Simulation summary

We ran binary-encounter-Bethe (BEB) theory on G0W0 levels//ωB97X-D3(BJ) on gaseous WS3 (name: tungsten trisulfide) (remark: not checked against measurements) and found that its total EI cross section (70 eV) is 17.4 Å², its total EI cross section (100 eV) is 16.2 Å², its total EI cross section (200 eV) is 12.1 Å², its total EI cross section (500 eV) is 6.77 Å² and its total EI cross section (1000 eV) is 4.03 Å².
We ran HSE06 on r²SCAN geometries on Pmc21 MgZnO₂ doped with 2.6×10^21 cm^-3 F on O sites (6.25% substitution) (ordered alloy, periodic array of neutral dopants, site beside 2 Mg and 2 Zn, at the undoped r2SCAN lattice, site symmetry m, no spin-orbit coupling) (remark: not checked against measurements) and found that its calculated energy gap of the pure host crystal is 3.845 eV.
We ran rev-vdW-DF2 on HfNF2 adsorbed on Hf/N-terminated HfN(100) and found that its total net Bader charge summed over the adsorbate atoms is -0.95 e, its ΔWF on adsorption, 1.03 nm² per adsorbate is 0.35 eV and its upper end of the adsorbate's harmonic vibrational spectrum is 760 cm⁻¹.
We ran r²SCAN with HSE06 band edges on a tungsten interstitial defect (Wᵢ) in cubic strontium titanate (remark: a lower state may be missing; spin-orbit coupling matters here, and is left out; less sure for a partly filled d or f shell; a charge may not be stable; the host's gap is unsure) and found that its (4+/5+) charge transition level above the VBM is 2.71 eV, its (4+/5+) charge transition level below the CBM is 0.62 eV, its (3+/4+) charge transition level above the VBM is 2.80 eV and its (3+/4+) charge transition level below the CBM is 0.54 eV.
When the reactant complex of the gas-phase ligand exchange SiH(CH3)2(N(CH3)2) + AlH3 → SiH2(CH3)(N(CH3)2) + AlH2(CH3) (singlet) is calculated with ωB97X-D3(BJ), the Al–C distance (bond formed in the reaction) is 3.48 Å and the bond order (Mayer) of the Al–C bond formed on going from reactants to products is 0.00.
When an unsupported 2.99-nm-thick nanosheet with (0001) faces, made of ruthenium [P6₃/mmc] (14 atomic planes, ordered array of 7.9 F adatoms per nm² on the upper surface) is calculated with r2SCAN meta-GGA, the geometry-optimised interlayer separation (layers 1 and 2 from the top) is 2.028 Å, the geometry-optimised interlayer separation (layers 2 and 3 from the top) is 2.151 Å and the geometry-optimised interlayer separation (layers 3 and 4 from the top) is 2.152 Å.
When the gas-phase protolysis Ti(CH3)Cl3 + CH3CH(CH3)OH → Ti(CH3CH(CH3)O)Cl3 + CH4 is calculated with transition-state theory with Eckart tunneling on CCSD(T)//ωB97X-D3(BJ) (remark: the same calculation in ωB97M-V missed its lab check on rates; its basis overbinds saddles with such heavy atoms, so the barrier is probably too low), the log₁₀ of the second-order rate constant (cm³ molecule⁻¹ s⁻¹) in the infinite-pressure limit at 100 °C is -19.4, the log₁₀ of the second-order rate constant (cm³ molecule⁻¹ s⁻¹) in the infinite-pressure limit at 200 °C is -18.8, the log₁₀ of the second-order rate constant (cm³ molecule⁻¹ s⁻¹) in the infinite-pressure limit at 300 °C is -18.3 and the log₁₀ of the second-order rate constant (cm³ molecule⁻¹ s⁻¹) in the infinite-pressure limit at 400 °C is -17.9.
We ran LAK on r²SCAN geometries on an In atom (bonded to 5 O; to 6 O without the defect; 2.35 Å from the defect) at an O vacancy holding one H (charge +1; as H on metal; the missing O was bonded to 3 In; nearest metals In at 2.0 Å, In at 2.3 Å, In at 2.3 Å, Zn at 3.0 Å and In at 3.4 Å) in amorphous ternary oxide containing indium and zinc in a mole ratio of 5 to 1 (remark: such values missed their lab check, which had only other elements; a learned potential made the glass) and found that its ¹¹⁵In C_Q is -301 MHz.
We ran PBEsol on HSE06 geometries on a niobium–vacancy defect pair (Nb_{Hf}–V_{O}) in monoclinic hafnium oxide [P2₁/c] (charge -1, spin 1, on the O site with 4 Hf at a mean 2.20 Å, about C1 symmetry, nucleus: Hf with 7 O at 2.04 to 2.26 Å, 3.41 Å from the atom with the most spin) (remark: hardly checked against measurements for such a metal; the isotropic part lacks core polarization) and found that its isotropic hyperfine coupling constant of ¹⁷⁷Hf is 10.6 MHz and its ¹⁷⁷Hf dipolar HFC A_dip (A∥ = A_iso + 2A_dip) is -0.20 MHz.
We ran a mean-field microkinetic model on rev-vdW-DF2 (worse than guessing on published processes) on thermal ALD of RhAl on Al/Rh-terminated RhAl(110) from Rh(Me-amd)(CO)2, then Al(CH3CH(CH2)CH3)3 (doses: 10 Pa for 2 s then 100 Pa for 10 s, with 5 s purges, Me-amd: N,N'-dimethylacetamidinate) (remark: this model missed its lab check; growth from the precursor alone may be false; the precursor already loosens a ligand as it lands; the model has no sink for the precursor's carbon, so any that stays limits growth; by-products leave only because the model's crowding weakens their binding; unlimited, CVD-like growth from an endless supply of gas, off the film's composition, with solid Al2O3 favoured) and found that its net growth per cycle of aluminum at a deposition temperature of 100 °C is 0.00 atoms/nm² and its net growth per cycle of rhodium at a deposition temperature of 100 °C is 1.5 atoms/nm².
We ran HSE06-D3(BJ)//r²SCAN+rVV10 on the reaction Te(C2H5)2(g) → TeC2H5* + C2H5* (dissociative adsorption; TeC2H5 goes to the In atom and C2H5 to the P atom) at two bonded surface atoms (bare In and bare P) on clean InP(110) (1.47 nm² cell) (remark: r2SCAN+rVV10 missed its lab check on barriers) and found that its reaction barrier with respect to the adsorbed initial state is 2.07 eV, its transition-state energy relative to the separated reactants is 0.39 eV and its reverse activation barrier Ea,r is 2.48 eV.
When the reaction Rh(EtCp)(chd)* + O* → Rh(cyclo[CH2CHCHCHCHCH])(EtCp)* + OH* on Rh(111) precovered with 7.6 O per nm² (1.57 nm² cell, chd: 1,3-cyclohexadiene) is calculated with r²SCAN+rVV10//rev-vdW-DF2 (remark: the same calculation in rev-vdW-DF2 missed its lab check on clean surfaces' barriers; the layer has a lower arrangement that the search missed; the search may have missed a lower arrangement of the layer; the slab's lower magnetic state isn't used; it binds differently on the clean surface; the clean surface's cell may differ in width), the ΔEa,app (covered − clean), with gas-phase reference states is 0.73 eV.
We ran G0W0@ωB97X-D3(BJ)//ωB97X-D3(BJ) on gaseous InEtCl2 (name: dichloro(ethyl)indium) (remark: not checked against measurements) and found that its vertical ionization energy from occupied level 8 (counted from the HOMO, degenerate levels as one) is 15.5 eV, its vertical ionization energy from occupied level 9 (counted from the HOMO, degenerate levels as one) is 16.0 eV, its vertical ionization energy from occupied level 10 (counted from the HOMO, degenerate levels as one) is 20.8 eV, its vertical ionization energy from occupied level 11 (counted from the HOMO, degenerate levels as one) is 23.6 eV, its vertical ionization energy from occupied level 12 (counted from the HOMO, degenerate levels as one) is 24.4 eV and its vertical ionization energy from occupied level 13 (counted from the HOMO, degenerate levels as one) is 25.6 eV.
When the gas-phase protolysis Ru(C2H5)Cp(CO)2 + CH3OH → Ru(CH3O)Cp(CO)2 + C2H6 is calculated with ωB97M-V//ωB97X-D3(BJ) (remark: this method missed its lab check on activation energies; part of the path wasn't followed, so the barrier may be higher), the relative enthalpy ΔH of the singlet TS in step 2 of 2 at 298 K (separated reactants as zero) is 67.4 kJ mol⁻¹.
We ran rev-vdW-DF2//r²SCAN+rVV10 on the removal of one surface atom as SiCl2(g) on bare 2×2-reconstructed Si(111) containing adatoms and rest atoms, following chlorine adsorption to 3.9 × 10¹⁴ cm⁻² (periodic surface cell, 1.53 nm² in area) (remark: not checked against measurements; an upper bound) and found that its E_removal (easiest site found, any ligands from the surface) is 4.09 eV.
We ran PBEsol on HSE06 geometries on a beryllium–beryllium defect pair (Be_{Ga}–Be_{Ga}) in monoclinic gallium oxide (charge -1, spin 1/2, on the Ga site with 4 O at a mean 1.84 Å and the Ga site with 4 O at a mean 1.84 Å, about Cs symmetry, nucleus: O with 1 Be at 1.64 Å and 2 Ga at 1.90 to 1.93 Å, 2.7 Å from the atom with the most spin, mean of 2 alike) and found that its isotropic ¹⁷O HFCC is -1.62 MHz, its ¹⁷O anisotropic hfi parameter (A∥ − a)/2 is -7.58 MHz, its e²qQ/h for ¹⁷O is 4.37 MHz and its Voronoi atomic spin population ρ is 0.047 electrons.